## KNaF2 (Fd-3m)
r²SCAN+rVV10 results
density ρ: 2.77 g cm⁻³
energy relative to competing phases: 38 meV/atom
atomization energy per atom: 3.89 eV per atom

## chalcopyrite AgGaS₂
DD-r²SCANH with spin-orbit coupling results
DD-r²SCANH direct–fundamental gap difference E_g,dir − E_g: 0.00 eV

## CaHfN2 (R-3m)
r²SCAN+rVV10 results
calculated derivative of the energy gap with respect to ln V: 1.97 eV
band gap pressure coefficient: -10.7 meV per GPa
calculated direct-gap volume deformation potential a_V: 2.24 eV

## Hg3S2F2 (I213)
HSE06+D3 results
calculated minimum direct band gap: 3.39 eV
density ρ: 8.81 g cm⁻³
energy relative to competing phases: -54 meV/atom
expt.: density 8.64 g/cm³ (powder, pycnometry)